pristine TiN(100), Mo(CO)6 adsorbed on a full inhibitor layer of acetic acid (bound by AcOH → C2H3O2* + ½ H2; 5.6 per nm²), less one molecule per cell,, 1.78 nm² cell by transition-state theory on optB88-vdW//r2SCAN+rVV10 (remark: not checked against measurements; with estimated vibrations) → Arrhenius activation energy for molecular desorption (250 °C) 1.03 eV, base-10 logarithm of the rate constant for desorption of the intact molecule in s⁻¹ at 150 °C 7.4, base-10 logarithm of the rate constant for desorption of the intact molecule in s⁻¹ at 250 °C 9.7, base-10 logarithm of the rate constant for desorption of the intact molecule in s⁻¹ at 350 °C 11.3
amorphous SiO2 with 4.1 OH/nm², reaction O-H* + Ru(acac)3 → O-Ru(acac)2* + Hacac (Ru(acac)3 = tris(acetylacetonato)ruthenium) at a full inhibitor layer of bis(dimethylamino)dimethylsilane (bound by SiMe2(NMe2)2 + H* → SiC4H12N* + C2H7N; 2.1 per nm²), less one molecule per cell,, 1.45 nm² cell, gas at 10 Pa by transition-state theory on rev-vdW-DF2//r2SCAN+rVV10 (remark: not checked against measurements; one patch of a glass that a learned potential made; the reference layer relaxed to a lower form; the slab has a lower form; with estimated vibrations) → 250 °C desorption rate constant of the gaseous product, as log10(k/s⁻¹) 10.3
bare Ru(0001), reaction Ru(tmm)(CO)3 → Ru(tmm)(CO)2* + CO* (Ru(tmm)(CO)3 = tricarbonyl(trimethylenemethane)ruthenium) at a full inhibitor layer of phenol (bound by phenol → C6H5O* + ½ H2; 2.5 per nm²), 1.57 nm² cell by rev-vdW-DF2//r2SCAN+rVV10 (remark: not checked against measurements; the inhibitors move aside, over an unknown barrier) → reaction energy to the adsorbed products, relative to the separated reactants 0.01 eV
bare NiSi(010), in the setting Pnma, whose b is the shortest axis, tetrakis(ethylmethylamido)hafnium adsorbed, 2.26 nm² cell, gas at 10 Pa by transition-state theory on optB88-vdW//r2SCAN+rVV10 (remark: not checked against measurements; the slab has a lower form) → log10 of the fractional coverage of physisorbed or chemisorbed intact molecules in equilibrium with the gas at 250 °C, not counting reactions 0.0
Mo (110), bare, reaction HfCp2Me2 → HfC6H8* + C5H5* + CH3* (in which further bonds part too; HfCp2Me2 = bis(cyclopentadienyl)dimethylhafnium), 1.12 nm² cell by RPBE//r2SCAN+rVV10 (remark: not checked against measurements; other bonds change too) → ΔE_rxn (separated reactants → adsorbed products, surface annealed) -0.68 eV
clean C54-TiSi2(001), reaction C4H7O* + H2O → butanal + OH* at a full inhibitor layer of butanal (bound by butanal → C4H7O* + H*; 3.8 per nm²), 1.57 nm² cell by r2SCAN+rVV10 (remark: this method missed its lab check on layers' densities and losses; the slab has a lower form) → reaction energy to the adsorbed products, relative to the separated reactants -1.00 eV, energy of the separated products relative to the separated reactants 0.36 eV, energy required to desorb the gaseous product 1.36 eV
W (110), bare, reaction Si(OH)(OtBu)3 → Si(OH)(OtBu)2* + OtBu* (Si(OH)(OtBu)3 = tris(tert-butoxy)(hydroxy)silane) at a full inhibitor layer of butanethiol (bound by BuSH → C4H9S* + ½ H2; 6.1 per nm²), 1.48 nm² cell, gas at 10 Pa by transition-state theory on rev-vdW-DF2//r2SCAN+rVV10 (remark: not checked against measurements; a surface atom is drawn up, over an unknown barrier; from a constrained structure, not a true saddle; the final products' energy is unknown; with estimated vibrations) → log10 of the net rate per site in s⁻¹ at 150 °C, for this reaction in the absence of competing ones -154.3, log10 of the net rate per site in s⁻¹ at 250 °C, for this reaction in the absence of competing ones -125.6, log10 of the net rate per site in s⁻¹ at 350 °C, for this reaction in the absence of competing ones -106.1
wurtzite CoO(0001) with 5.7 bridging OH per nm² (a model of native cobalt oxide), reaction C4H12NOSi* + H2 → C4H13NOSi + H* at a full inhibitor layer of bis(dimethylamino)dimethylsilane (bound by SiMe2(NMe2)2 + H* → SiC4H12N* + C2H7N; 2.8 per nm²), 1.40 nm² cell by r2SCAN+rVV10 → H–O separation at the saddle point for the bond that forms 1.26 angstrom, H–Co separation at the saddle point for the bond that forms 1.66 angstrom, transition-state distance of the cleaved H-H bond 1.01 angstrom, O-Co interatomic distance at the TS geometry (shorter of two bonds broken in the reaction) 2.02 angstrom, oxygen–cobalt distance in the transition state for the longer of the two such bonds broken in the reaction 2.94 angstrom, lower bound on the imaginary frequency along the reaction coordinate at the transition state 695 cm^-1
Pt (111), bare, reaction C2H3O2* → C2H2O + HO* at a full inhibitor layer of acetic acid (bound by AcOH → C2H3O2* + ½ H2; 7.2 per nm²), 1.67 nm² cell by rev-vdW-DF2//r2SCAN+rVV10 (remark: r2SCAN+rVV10 missed its lab check on layers' densities and losses; a higher saddle may lie on the way; the saddle may be that of another motion) → energy barrier 3.31 eV
amorphous HfO2 with 6.7 OH/nm², MoOCl4 adsorbed, 1.19 nm² cell, gas at 10 Pa by transition-state theory on HSE06-D3(BJ)//r2SCAN+rVV10 (remark: not checked against measurements; includes a rearrangement of the surface; one patch of a glass that a learned potential made) → log10 of the fractional coverage of physisorbed or chemisorbed intact molecules in equilibrium with the gas at 250 °C, not counting reactions 0.0
amorphous Al2O3 with 7.2 OH/nm², reaction [C8H18O3P]* + Mo(CO)6 → [C8H18O3P]Mo(CO)5* + CO at a full inhibitor layer of octylphosphonic acid (bound by OctPO3H2 → OctPO3H2*; 4.5 per nm²), less one molecule per cell,, 1.11 nm² cell by rev-vdW-DF2//r2SCAN+rVV10 (remark: not checked against measurements; one patch of a glass that a learned potential made; the reference layer relaxed to a lower form; the slab has a lower form) → ΔE‡ relative to the separated reactants 1.39 eV, activation barrier from the adsorbed state 1.90 eV, reaction energy to the adsorbed products, relative to the separated reactants 1.32 eV, energy of the separated products relative to the separated reactants 0.57 eV
Cu (111), bare, reaction Ru(tmm)(CO)3 → Ru(CO)3* + tmm* (Ru(tmm)(CO)3 = tricarbonyl(trimethylenemethane)ruthenium) at a full inhibitor layer of butyltrihydroxysilane (bound by Si(nBu)(OH)3 → SiC4H11O3* + ½ H2; 5.4 per nm²), 1.48 nm² cell, gas at 10 Pa by transition-state theory on rev-vdW-DF2//r2SCAN+rVV10 (remark: not checked against measurements; a surface atom is drawn up, over an unknown barrier; from a constrained structure, not a true saddle; its electronic state is in doubt; the reference layer relaxed to a lower form; with estimated vibrations) → log10[k(250 °C)/s⁻¹] for the adsorbed precursor state reacting -25.1
amorphous MoO3 with 4.1 OH per nm² (a model of molybdenum's native oxide), reaction O-[C3H9Si]* + Ru(EtCp)2 → O-Ru(EtCp)* + [C3H9Si]EtCp (Ru(EtCp)2 = bis(ethylcyclopentadienyl)ruthenium) at a full inhibitor layer of (dimethylamino)trimethylsilane (bound by SiMe3(NMe2) + H* → SiC3H9* + C2H7N; 2.7 per nm²), less one molecule per cell,, 1.46 nm² cell by r2SCAN+rVV10 (remark: not checked against measurements; a lower path may exist; a structure isn't fully relaxed; from a constrained structure, not a true saddle; its electronic state is in doubt; one patch of a glass that a learned potential made) → ΔE‡ relative to the separated reactants 4.56 eV, activation barrier from the adsorbed state 5.68 eV
Cl-covered Si0.5Ge0.5(100)-(2×1) in which both atoms of every dimer carry one Cl each, reaction Cl* + Si3H8 → SiH3* + SiH2(SiH3)Cl, 1.22 nm² cell, gas at 10 Pa by transition-state theory on optB88-vdW//r2SCAN+rVV10 (remark: r2SCAN+rVV10 missed its lab check on sticking probabilities; a lower path may exist; one random arrangement of the alloy; with estimated vibrations) → log10 of the net rate per site in s⁻¹ at 150 °C, for this reaction in the absence of competing ones -17.7, log10 of the net rate per site in s⁻¹ at 250 °C, for this reaction in the absence of competing ones -14.6, log10 of the net rate per site in s⁻¹ at 350 °C, for this reaction in the absence of competing ones -12.4, log10 of the net rate per site in s⁻¹ at 450 °C, for this reaction in the absence of competing ones -10.8
amorphous Si3N4 with surface densities of 4.3 NH2 and 4.3 NH per nm², tetrakis(dimethylamido)hafnium adsorbed on a full inhibitor layer of 1,2-ethanedithiol (bound by ethanedithiol + NH2* → C2H5S2* + NH3; 3.4 per nm²), 1.16 nm² cell by HSE06-D3(BJ)//r2SCAN+rVV10 (remark: not checked against measurements; one patch of a glass that a learned potential made; the reference layer relaxed to a lower form; the slab has a lower form) → adsorption energy for molecular (undissociated) adsorption, negative if favourable -0.84 eV
disordered-RuO2-terminated Ru(0001), 3.8 OH per nm² (a model of ruthenium's native oxide), versus amorphous SiO2, 4.1 OH per nm², initial uptake of (cyclopentadienyl)trimethoxohafnium with no inhibitor, precursor at 10 Pa by transition-state theory on rev-vdW-DF2//r2SCAN+rVV10 (no better than guessing on published processes) (remark: this method missed its lab check on sticking probabilities; first steps on ideal surfaces, not a film's selectivity; one patch of a glass that a learned potential made; the slab has a lower form; this approach missed its lab check on selectivity; uptake on oxidised Ru may be too high) → log10 of the uptake rate on oxidised Ru over that on SiO2 at 150 °C 0.0, log10 of the uptake rate on oxidised Ru over that on SiO2 at 250 °C 0.1, log10 of the uptake rate on oxidised Ru over that on SiO2 at 350 °C 0.7
disordered RuO2 layer on Ru(0001), with 3.8 OH per nm² (a model of ruthenium's native oxide), tetrakis(dimethylamido)hafnium adsorbed on a full inhibitor layer of pyridine (bound by pyridine → pyridine*; 1.9 per nm²), 1.57 nm² cell by transition-state theory on r2SCAN+rVV10 (remark: not checked against measurements; one patch of a glass that a learned potential made; the reference layer relaxed to a lower form; with estimated vibrations) → Arrhenius activation energy for molecular desorption (250 °C) 1.51 eV, log10 of the pre-exponential for desorption of the adsorbed molecule without reaction, in s⁻¹, at 250 °C 22.2, base-10 logarithm of the rate constant for desorption of the intact molecule in s⁻¹ at 150 °C 4.2, base-10 logarithm of the rate constant for desorption of the intact molecule in s⁻¹ at 250 °C 7.6, base-10 logarithm of the rate constant for desorption of the intact molecule in s⁻¹ at 350 °C 10.0
bare WC(0001), ending in W, reaction C4H12NSi* → CH3* + C3H9NSi* at a full inhibitor layer of (dimethylamino)trimethylsilane (bound by SiMe3(NMe2) → SiC4H12N* + CH3*; 1.1 per nm²), 0.88 nm² cell by rev-vdW-DF2//r2SCAN+rVV10 (remark: r2SCAN+rVV10 missed its lab check on layers' densities and losses) → energy barrier 0.87 eV
native oxide of tungsten, modeled as amorphous WO3 with 4.1 OH per nm², reaction [C4H9O3P]H* + MoO2Cl2 → [C4H9O3P]MoO2Cl* + HCl at a full inhibitor layer of butylphosphonic acid (bound by BuPO3H2 + OH* → PC4H10O3* + H2O; 1.4 per nm²), 1.46 nm² cell, gas at 10 Pa by transition-state theory on HSE06-D3(BJ)//r2SCAN+rVV10 (remark: not checked against measurements; one patch of a glass that a learned potential made; with estimated vibrations) → log10[k(400 °C)/s⁻¹] for the adsorbed precursor state reacting 9.4